Simulation summary

Crystal	System	Functional	Remark	Result
polar orthorhombic (Pca21) ZrO₂ with Gd on 3.12% of the cation sites and F on 1.56% of the anion sites	zero stress, single Zr₃₁GdO₆₃F SQS cell, homogeneous polarization switching with polar and spacer layers interchanged	DFT-r2SCAN	not checked against measurements	switching barrier 45.7 meV per formula unit; energy of the reversed state relative to the start, with the dopants left in place 15.1 meV per formula unit; spontaneous polarization (half the charge switched along c) 50.0 μC/cm²
polar orthorhombic (Pca21) Hf0.5Zr0.5O2 with Ti on 6.25% of the cation sites	(111) film at 0% biaxial strain, one quasi-random Hf15Zr15Ti2O64 cell, uniform polarization reversal through the tetragonal structure	DFT-r2SCAN	not checked against measurements	switching barrier 55.8 meV per formula unit; energy of the reversed state relative to the start, with the dopants left in place 2.6 meV per formula unit; spontaneous polarization (half the charge switched along c) 50.6 μC/cm²
Lu-doped wurtzite Al₀.₆₇Sc₀.₃₃N with Lu on 8.33% of cation sites	zero external stress, single Al₂₈Sc₁₆Lu₄N₄₈ SQS cell, lowest-lying free (unconstrained) switching path found, 48-f.u. cell	DFT-r2SCAN	not checked against measurements	switching barrier 61.9 meV per formula unit
Mg-substituted polar orthorhombic Hf₀.₅Zr₀.₅O₂ with Mg on 3.12% of cation sites and 1.56% of the O sites vacant to compensate it	(111) film, -1% biaxial strain, Zr₁₆Hf₁₅MgO₆₃ SQS cell, homogeneous polarization switching with polar and spacer layers interchanged	r2SCAN+rVV10	not checked against measurements	switching barrier 56.3 meV per formula unit; energy of the reversed state relative to the start, with the dopants left in place 21.4 meV per formula unit; spontaneous polarization (half the charge switched along c) 52.3 μC/cm²; spontaneous polarization (normal to the film) 30.8 μC/cm²